compound, symmetry, case, functional, remark, result
"Si nitride Si-N scission by HF (Si(NHSiH₃)₂(NH₂)-NHSiH₃ cluster, aqueous phase)", -, "3 further explicit waters, etchant at 1 mol/L, associative path", r²SCAN-D4/SMD//B3LYP-D4, this method missed its lab check, "ΔG of the reactant complex vs. separated reactants (25 °C) -5.3 kJ mol⁻¹; Gibbs free energy of the first transition state (Si-F bond formation) relative to the separated reactants at 25 °C 15.5 kJ mol⁻¹; ΔG for forming the first intermediate, an adduct, from the separate reactants at 25 °C -46.2 kJ mol⁻¹; Gibbs free energy change from the isolated reactants to the second transition state (involving 2 H transfers) at 25 °C 13.2 kJ mol⁻¹; Gibbs free energy of the second intermediate (adduct) relative to the separated reactants at 25 °C -14.5 kJ mol⁻¹; TS3 free energy vs. free reactants (Si-N bond rupture, 25 °C) -2.8 kJ mol⁻¹"
unsupported (100) nanosheet comprising 8 cationic layers of t-HfO₂ (P42/nmc), -, "indexed on a 3.6 × 3.6 × 5.2 Å cell, with 1 × (O added as a peroxide) on each face per 37 Å² cell", one-shot HSE06 on r²SCAN+rVV10 orbitals and geometries, not checked against measurements; it may have no barrier to the lower form; only metastable; the k-mesh can miss a band edge, electron affinity measured from the bulk E_C to the mean of the two surface vacuum levels 1.44 eV
Si at the Σ5 (310)[001] symmetric tilt grain boundary in bcc Mo, -, "substituting for Mo, 6.37 solute atoms per nm²", r²SCAN + Landauer transport, this method missed its lab check on pure metals' clean boundaries; the solute changed the boundary's structure, solute-induced increase in specific grain boundary resistance 0.54 fΩ m²; AR 1.21 fΩ m²; average probability of electron reflection 59.7 %; area-normalized Landauer conductance 0.4949 ×10¹⁵ S/m²
"GaN (wurtzite), In content 8.33% of cation sites", -, "stress-free, one quasi-random Ga44In4N48 cell, single domain", PBEsol, not checked against measurements, "33 component of the piezoelectric stress tensor e 0.79 C/m²; 31 component of the piezoelectric stress tensor e -0.45 C/m²; 15 component of the piezoelectric stress tensor e -0.30 C/m²; e31,f -0.65 C/m²"
amorphous In-Ga-Zn oxide (In:Ga:Zn = 1:3:6), -, "O atom (bonded to 1 Ga and 3 Zn; 2.85 Å from the defect) at interstitial H (charge -1; as H on metal; nearest metals Zn at 1.6 Å, Zn at 1.7 Å, Zn at 2.7 Å, Zn at 3.0 Å and Zn at 3.0 Å)", r2SCAN, "such values missed their lab check; a learned potential made the glass; usually not the lowest form at this charge; the sign means little, as η is near 1", ¹⁷O quadrupole coupling constant (C_Q) 1.83 MHz; quadrupolar asymmetry 0.95
As in place of one Sc atom 2.6 Å below the Sc-terminated ScSi(010) surface, -, axes c < a < b, rev-vdW-DF2, this method missed its lab check on pure metals, "substitution energy of As for Sc (As referenced to gas-phase AsH₃ minus 3/2 H₂, Sc to solid Sc) 1.91 eV; E_segr from a like site at 4.8 Å depth to this site (negative if exothermic) -0.18 eV"
monoclinic GaAl₇N₈ (gallium aluminum nitride), "Cm, monoclinic", "Wᵢ, an ordered alloy, in the growth that favours it most, with chemical potentials relative to the elements of 0 eV for W", r²SCAN with HSE06 band edges, a lower state may be missing; not checked against measurements, energy of formation for net charge +2 with the electron chemical potential at the VBM 4.91 eV; energy of formation for net charge +1 with the electron chemical potential at the VBM 7.78 eV; energy of formation for net charge 0 with the electron chemical potential at the VBM 11.58 eV; energy of formation for net charge -1 with the electron chemical potential at the VBM 16.65 eV; energy of formation for net charge -2 with the electron chemical potential at the VBM 21.83 eV; formation energy with the Fermi level at midgap 10.14 eV
clean (110) surface of tungsten, -, "reaction Mo(MeCp)(CO)2(NO) → O* + C8H7MoNO2* (Mo(MeCp)(CO)2(NO) = dicarbonyl(methylcyclopentadienyl)(nitrosyl)molybdenum) at a full inhibitor layer of butanethiol (bound by BuSH → C4H9* + S* + ½ H2; 2.7 per nm²), less one molecule per cell,, 1.48 nm² cell", rev-vdW-DF2//r²SCAN+rVV10, not checked against measurements; other bonds change too, ΔE_rxn (separated reactants → adsorbed products) -8.33 eV
GeH₄ on Si(100)-(2×1) with each dimer atom capped by a single F, -, "coverage 0.85 per nm², intact", HSE06-D3//r²SCAN+rVV10, not checked against measurements, "electronic adsorption energy ΔE_ads, exothermic negative -0.28 eV"
unsupported (101) nanosheet comprising 5 cationic layers of t-Hf₀.₅Zr₀.₅O₂ (P42/nmc), -, "indexed on a 3.6 × 3.6 × 5.2 Å cell, Hf and Zr in alternate planes, with 1 × (3 O replaced by 2 N) on each face per 45 Å² cell", r²SCAN on r²SCAN+rVV10 geometries, not checked against measurements, bulk energy of the parent phase with respect to monoclinic P21/c bulk 114.1 meV per cation
cubic copper (Cu), "Fm3̄m, cubic", "step running along the [11̄2] direction on the (110) facet, unreconstructed, one layer high, from the vicinal (11 9 -1) surface with terraces 10.3 Å wide, mean over the Cu atoms with 11 neighbours within 3.03 Å", PBEsol, -, z − z_bulk (z along the outward normal of the vicinal surface) 0.04 Å; average relative bond-length change Δd/d_bulk -0.4 %; mean energy of the filled d states (E_F set to zero) -2.81 eV
wurtzite ZnO, P63mc, "Sc on Zn's site, charge +1", PBEsol, -, separation between the scandium atom and each of its 3 nearest oxygen atoms 1.99 Å; Sc–O stretching force constant for the 3 nearest O neighbors 10.3 eV/Å²; distance between Sc and its 4th closest O neighbour 2.00 Å; Sc–O stretching force constant for the 4th nearest O atom 9.7 eV/Å²
bare non-crystalline InGaZnO₄, -, "surface Zn atom (bonded to 3 O, and to Cl of the adsorbate; 1.5 Å below the adsorbate-free surface's top heavy atom; one of 2 alike) beside reacted HCl (split into Cl (on Zn) and H (on O)), coverage 0.86 per nm²", HSE06 ΔSCF on r²SCAN+rVV10 geometries, "its lab check passed, but had no case like this; one small patch, and a learned potential made the glass; its calibration, in a metal, may not carry over; other products may be lower", "E_B(Zn 2p3/2) (adsorbate-free surface E_vac = 0, calibrated to one experimental line) 1027.63 eV"
"S-doped Ir(111) (one substitutional dopant, site 4.4 Å below the surface)", -, -, RPBE on rescaled rev-vdW-DF2 geometries, the same calculation in rev-vdW-DF2 missed its lab check on pure metals, "substitution energy ΔE_sub (S reservoir: H₂S gas minus H₂, Ir reservoir: solid Ir) 2.84 eV"
homogeneous gas reaction in which GeCl₄ and SiH₂Cl₂ swap ligands to yield GeHCl₃ and SiHCl₃, -, -, ωB97X-D3(BJ), -, "S(TS) − S(separated reactants) at 298 K and 1 bar on the singlet spin surface -165.6 J/(mol K); ΔZPE‡ (singlet, relative to separated reactants) 4.1 kJ mol⁻¹"
alpha-quartz silica, -, "Pdᵢ, in the lowest form on its migration path", PBEsol, a rival form or path lies close; not checked against measurements, lowest principal elastic dipole moment at charge 0 (positive sign: defect expands the lattice) 0.6 eV; median of the three elastic dipole tensor eigenvalues for the defect with charge 0 (positive when the crystal tends to expand) 1.3 eV; largest principal value of the elastic dipole tensor in charge state 0 (positive for lattice expansion) 6.4 eV